Computed values

reaction Ru(CH2CHCH2)2(cod)* → Ru(CH2CHCH2)(cod)* + CH2CHCH2* on Ru(0001) precovered with 10.1 H per nm², 1.59 nm² cell, cod: 1,5-cyclooctadiene by harmonic transition-state theory on optB88-vdW//rev-vdW-DF2 (remark: the same calculation in rev-vdW-DF2 missed its lab check on clean surfaces' barriers; the search may have missed a lower arrangement of the layer; may be too fast, as any rise to the separated fragments isn't counted) -> log10 of the forward rate constant in s⁻¹ (200 °C) 6.5, log10 of the forward rate constant in s⁻¹ (300 °C) 7.6, log10 of the forward rate constant in s⁻¹ (400 °C) 8.4